Computed values

- fluorite-type SnO$_2$ (space group Fm$\bar{3}$m): PBEsol structural energy difference relative to the Fd$\bar{3}$m form 0.69 meV per atom, density of states N(E) averaged over approximately E$_F$ ± 0.2 eV 0.180 states/eV per atom, mean carrier speed at the Fermi energy 1.514 10⁵ m/s